crystal	space group	functional	bulk elastic modulus [GPa]
rhombohedral RbPd₂Te₃	R-3m, #166	r2SCAN+rVV10	26
monoclinic HfZrFeSi₂	C2/m, #12	r2SCAN	149
triclinic La₄V₅Si₄O₂₂	P-1, #2	r2SCAN+U	163
trigonal SrLaNi₂As₂	P-3m1, #164	r2SCAN	86
AuPSe	Pca21	r2SCAN+rVV10	47
Hf3O3N2	Cm	r2SCAN	199
tetragonal Hf₂Ni₉Sb	P4/mmm, #123	r2SCAN	194
La2Ni2Ge	Immm	r2SCAN	87
monoclinic Bi₂ScAlO₆	P2₁/c, #14	r2SCAN	181
rhombohedral LaPdAl₄Ge₂	R-3m, #166	r2SCAN	88
orthorhombic NbVO₅	Pnma, #62	r2SCAN	115
cubic Cs₃BiSe₃	P2₁3, #198	r2SCAN+rVV10	12
monoclinic ZnC₄N₂S₄O₈F₁₂	P2₁/c, #14	r2SCAN+rVV10	16
tetragonal Ba₂IrPdGe	P4/nmm, #129	r2SCAN	44
rhombohedral Zr₄O	R-3, #148	r2SCAN	127
monoclinic Ba₃Ga₂Si₄	C2/m, #12	r2SCAN	54
tetragonal MgCo₂Ga₂	P4/m, #83	r2SCAN	116
Au2TaAl	P4mm	r2SCAN	166
rhombohedral Sc₂MgPd₄Al	R-3m, #166	r2SCAN	125
hexagonal MgRhP	P-62m, #189	r2SCAN	150
tetragonal ThRh₂Si₂	I4/mmm, #139	r2SCAN	177
triclinic Fe₃Cr₁₂S₂₀	P-1, #2	r2SCAN	79
C14H24Cl2N4O10	P-1	r2SCAN+rVV10	20
tetragonal ZrIrPt₂	P4/mmm, #123	r2SCAN	258
Ta4WRu3	I4/mmm	r2SCAN	267
TaRhPt4	C2/m	r2SCAN	280
tetragonal Ba₂Ag₃Zn₄Al	P-4m2, #115	r2SCAN	50
Ba2GaSn6	Fm-3m	r2SCAN	30
Mg5Pd6Sn	Cmmm	r2SCAN	110
ZrCoGa5	P4/mmm	r2SCAN	120
cubic ZrRhPdIn	F-43m, #216	r2SCAN	166
triclinic C₁₁H₆O₄	P-1, #2	r2SCAN+rVV10	16